Relaxed structures from a DFT study of Co on Si's site in Si2N2O (Cmc21)

They can include metastable forms and reference structures, such as a clean host or a free molecule. Learned potentials proposed many of the starting structures, and made any amorphous part.

A periodic cell (CoN64O32Si63, net moment 5 μB), relaxed in HSE06:
160
Lattice="4.4423 8.2515 -9.7118 -4.4423 -8.2515 -9.7118 -13.327 -2.7505 0" pbc="T T T"
N -1.949 -0.685 -18.668
Si -11.755 -3.576 -16.991
Si -10.46 -0.826 -17
Si -7.318 -0.838 -17.012
Si -1.573 -0.831 -16.997
O -13.327 -3.897 -16.756
O -8.889 -1.152 -16.764
N -6.948 0.674 -16.264
N -11.378 -2.068 -16.24
N -6.396 -2.073 -16.244
N -2.495 -2.071 -16.241
N -1.953 0.675 -16.241
Si -10.451 -4.674 -14.569
Si -7.308 -4.676 -14.571
Si -11.755 -1.926 -14.571
Si -6.016 -1.924 -14.572
Si -2.872 -1.918 -14.569
Si -10.47 0.827 -14.572
Si -7.336 0.805 -14.599
Si -1.57 0.822 -14.571
O -8.879 -4.359 -14.331
O -4.445 -1.6 -14.336
O -8.895 1.137 -14.332
O 0.001 1.132 -14.335
N -6.413 2.084 -13.912
N -10.83 -6.18 -13.812
N -11.364 -3.427 -13.813
N -6.389 -3.432 -13.812
N -2.495 -3.425 -13.814
N -10.855 -0.672 -13.814
N -6.944 -0.683 -13.814
N -1.946 -0.682 -13.81
N -2.47 2.072 -13.808
Co -6.009 1.886 -12.154
Si -10.45 -6.331 -12.142
Si -7.309 -6.332 -12.14
Si -11.749 -3.59 -12.144
Si -6.011 -3.585 -12.14
Si -2.868 -3.567 -12.142
Si -7.353 -0.871 -12.145
Si -10.48 -0.839 -12.146
Si -1.542 -0.839 -12.143
Si -2.798 1.903 -12.125
Si -1.558 4.675 -12.139
Si 1.585 4.673 -12.139
O -8.88 -6.659 -11.904
O -13.308 -3.972 -11.926
O -4.438 -3.895 -11.901
O -8.92 -1.229 -11.942
O 0.015 4.359 -11.898
O -4.312 1.487 -11.803
N -15.266 -7.555 -11.388
N -11.379 -7.57 -11.388
N -10.809 -4.819 -11.388
N -6.931 -4.828 -11.382
N -11.418 -2.07 -11.389
N -6.402 -2.084 -11.38
N -2.496 -2.059 -11.386
N -10.816 0.677 -11.384
N -1.824 0.684 -11.389
N -2.462 3.428 -11.382
N -6.406 3.495 -11.358
N 1.958 6.179 -11.382
N -7.046 0.611 -11.34
Si -16.197 -10.169 -9.712
Si -14.898 -7.415 -9.714
Si -11.755 -7.424 -9.717
Si -6.015 -7.428 -9.71
Si -10.447 -4.676 -9.716
Si -7.307 -4.677 -9.71
Si -11.753 -1.925 -9.71
Si -6.021 -1.924 -9.708
Si -2.875 -1.916 -9.716
Si -10.464 0.827 -9.706
Si -7.345 0.816 -9.675
Si -1.543 0.824 -9.703
Si -6.012 3.58 -9.693
Si -2.862 3.568 -9.719
Si -1.573 6.325 -9.718
Si 1.568 6.328 -9.714
O -13.325 -7.102 -9.471
O -4.443 -7.111 -9.467
O -8.877 -4.355 -9.467
O -4.448 -1.602 -9.476
O -4.436 3.884 -9.477
O -0.003 6.654 -9.48
O 0.017 1.149 -9.406
O -8.905 1.164 -9.412
N -15.278 -8.923 -8.959
N -11.385 -8.937 -8.969
N -10.827 -6.185 -8.964
N -6.937 -6.186 -8.954
N -11.374 -3.433 -8.969
N -6.387 -3.435 -8.953
N -2.496 -3.424 -8.959
N -10.82 -0.686 -8.961
N -1.947 -0.68 -8.956
N -6.404 2.068 -8.952
N -2.482 2.065 -8.959
N -1.949 4.819 -8.958
N 1.928 4.816 -8.96
N -6.943 -0.691 -8.933
N -6.926 4.833 -8.945
Si -10.458 -6.327 -7.292
Si -7.315 -6.332 -7.282
Si -11.757 -3.57 -7.301
Si -6.013 -3.583 -7.281
Si -2.87 -3.575 -7.288
Si -10.453 -0.824 -7.286
Si -7.312 -0.835 -7.266
Si -1.571 -0.829 -7.286
Si -6.015 1.92 -7.282
Si -2.868 1.92 -7.29
Si -1.575 4.671 -7.287
Si 1.566 4.675 -7.285
O -13.325 -3.899 -7.05
O -4.441 1.604 -7.053
O -8.888 -6.65 -7.041
O -4.44 -3.896 -7.043
O -8.886 -1.147 -7.024
O -0.004 4.355 -7.037
N -10.816 -4.801 -6.56
N -15.277 -7.57 -6.533
N -6.931 -4.827 -6.525
N -11.382 -2.065 -6.538
N -6.391 -2.079 -6.519
N -2.492 -2.071 -6.528
N -10.834 0.684 -6.533
N -6.932 0.677 -6.522
N -1.949 0.677 -6.529
N -6.39 3.429 -6.527
N -2.493 3.426 -6.531
Si -7.298 -4.679 -4.851
Si -10.442 -4.643 -4.891
Si -11.754 -1.912 -4.867
Si -6.012 -1.924 -4.851
Si -2.87 -1.92 -4.858
Si -10.456 0.836 -4.861
Si -7.312 0.829 -4.853
Si -1.572 0.828 -4.859
O -8.873 -4.358 -4.622
O -4.441 -1.599 -4.616
O 0.001 1.146 -4.619
O -8.884 1.151 -4.619
N -11.367 -3.418 -4.11
N -6.381 -3.432 -4.097
N -2.491 -3.425 -4.1
N -10.834 -0.671 -4.106
N -6.937 -0.681 -4.1
N -1.95 -0.677 -4.101
N -2.489 2.071 -4.1
Si -11.764 -3.542 -2.441
Si -10.456 -0.81 -2.433
Si -7.313 -0.828 -2.429
Si -1.574 -0.826 -2.431
O -13.326 -3.89 -2.205
O -8.887 -1.144 -2.19
N -6.389 -2.071 -1.677
N -11.394 -2.04 -1.679
N -1.947 0.677 -1.67

A periodic cell (CoN64O32Si63, charge -1, net moment 4 μB), relaxed in HSE06:
160
Lattice="4.4423 8.2515 -9.7118 -4.4423 -8.2515 -9.7118 -13.327 -2.7505 0" pbc="T T T"
N -1.953 -0.769 -18.64
Si -11.762 -3.563 -17.006
Si -10.402 -0.832 -16.99
Si -7.291 -0.821 -16.984
Si -1.583 -0.832 -17.004
O -13.326 -3.868 -16.725
O -8.845 -1.161 -16.676
N -11.355 -2.063 -16.248
N -6.356 -2.061 -16.241
N -2.48 -2.092 -16.222
N -6.946 0.695 -16.241
N -1.973 0.68 -16.24
Si -10.463 -4.667 -14.579
Si -7.321 -4.667 -14.578
Si -11.758 -1.923 -14.583
Si -6.002 -1.926 -14.563
Si -2.86 -1.933 -14.562
Si -10.457 0.818 -14.571
Si -7.313 0.829 -14.567
Si -1.58 0.827 -14.58
O -8.894 -4.331 -14.346
O -4.432 -1.615 -14.309
O -8.886 1.137 -14.32
O -0.003 1.147 -14.346
N -10.832 -6.175 -13.819
N -11.389 -3.43 -13.819
N -6.393 -3.43 -13.813
N -2.481 -3.438 -13.803
N -10.835 -0.689 -13.816
N -6.924 -0.677 -13.814
N -1.952 -0.678 -13.809
N -6.399 2.076 -13.81
N -2.488 2.073 -13.802
Si -7.293 -6.331 -12.154
Si -10.445 -6.322 -12.147
Si -11.764 -3.581 -12.148
Si -6.016 -3.586 -12.136
Si -2.863 -3.59 -12.133
Si -10.456 -0.837 -12.146
Si -7.307 -0.831 -12.143
Si -1.582 -0.827 -12.141
Si -6.018 1.925 -12.14
Si -2.873 1.922 -12.137
Si -1.571 4.673 -12.134
Si 1.574 4.67 -12.145
O -8.879 -6.619 -11.914
O -13.336 -3.887 -11.903
O -4.438 -3.898 -11.909
O -8.881 -1.153 -11.913
O -4.446 1.601 -11.903
O 0 4.344 -11.905
N -15.252 -7.574 -11.381
N -11.345 -7.576 -11.382
N -10.863 -4.83 -11.387
N -6.943 -4.815 -11.385
N -11.379 -2.079 -11.386
N -6.381 -2.067 -11.386
N -2.49 -2.077 -11.382
N -10.836 0.666 -11.391
N -6.94 0.679 -11.386
N -1.961 0.675 -11.379
N -6.385 3.429 -11.384
N -2.494 3.429 -11.379
N 1.953 6.169 -11.396
Si -16.113 -10.129 -9.7
Si -14.833 -7.416 -9.716
Si -11.713 -7.404 -9.711
Co -5.948 -7.359 -9.698
Si -10.464 -4.65 -9.722
Si -7.365 -4.651 -9.711
Si -11.765 -1.929 -9.715
Si -6.011 -1.927 -9.71
Si -2.862 -1.938 -9.711
Si -10.467 0.812 -9.716
Si -7.318 0.827 -9.715
Si -1.579 0.825 -9.71
Si -6.018 3.582 -9.713
Si -2.871 3.578 -9.708
Si -1.575 6.33 -9.711
Si 1.576 6.314 -9.715
O -13.274 -7.013 -9.501
O -8.924 -4.199 -9.548
O -4.434 -1.619 -9.469
O -8.893 1.133 -9.476
O -0.008 1.16 -9.484
O -4.443 3.89 -9.471
O -0.006 6.628 -9.489
O -4.252 -6.859 -9.401
N -15.079 -8.945 -8.968
N -11.379 -8.923 -8.95
N -10.77 -6.172 -8.951
N -11.426 -3.442 -8.957
N -6.407 -3.419 -8.953
N -2.473 -3.448 -8.964
N -10.827 -0.701 -8.96
N -6.926 -0.674 -8.957
N -1.946 -0.686 -8.957
N -6.402 2.075 -8.959
N -2.497 2.069 -8.955
N -6.923 4.831 -8.959
N -1.956 4.825 -8.953
N 1.916 4.779 -8.968
N -7.116 -6.107 -8.908
Si -10.447 -6.315 -7.265
Si -7.347 -6.309 -7.264
Si -11.773 -3.576 -7.281
Si -6.019 -3.588 -7.288
Si -2.869 -3.597 -7.298
Si -10.454 -0.836 -7.287
Si -7.305 -0.831 -7.287
Si -1.585 -0.83 -7.281
Si -6.023 1.93 -7.289
Si -2.875 1.928 -7.283
Si -1.564 4.676 -7.285
Si 1.575 4.667 -7.288
O -4.442 -3.908 -7.06
O -4.45 1.613 -7.052
O -13.342 -3.895 -7.027
O -8.879 -1.152 -7.048
O 0.002 4.34 -7.039
O -8.906 -6.635 -6.911
N -15.26 -7.577 -6.535
N -10.845 -4.808 -6.522
N -6.933 -4.808 -6.495
N -11.383 -2.07 -6.529
N -6.382 -2.07 -6.528
N -2.506 -2.085 -6.547
N -10.829 0.671 -6.531
N -6.936 0.68 -6.532
N -1.96 0.68 -6.534
N -6.402 3.434 -6.536
N -2.502 3.443 -6.54
Si -10.461 -4.666 -4.851
Si -11.763 -1.921 -4.856
Si -6.007 -1.925 -4.858
Si -2.864 -1.94 -4.872
Si -10.453 0.824 -4.86
Si -7.305 0.829 -4.86
Si -1.583 0.822 -4.855
Si -7.314 -4.668 -4.84
O -8.889 -4.354 -4.597
O -4.435 -1.615 -4.62
O -8.879 1.137 -4.62
O -0.007 1.156 -4.632
N -11.38 -3.424 -4.099
N -6.396 -3.421 -4.087
N -2.502 -3.448 -4.11
N -10.833 -0.681 -4.103
N -6.917 -0.673 -4.102
N -1.919 -0.716 -4.145
N -2.517 2.077 -4.133
Si -1.564 -0.832 -2.451
Si -11.753 -3.575 -2.422
Si -10.443 -0.83 -2.434
Si -7.293 -0.822 -2.431
O -13.316 -3.928 -2.207
O -8.866 -1.131 -2.208
N -1.914 0.68 -1.809
N -11.334 -2.081 -1.672
N -6.395 -2.074 -1.668
